Simulation summary

r²SCAN+D3(BJ) gives W3MoS5Se3 (P3m1) (+1.6% uniaxial strain along [11-20]) a mean atomic volume of 19.1 Å³/atom.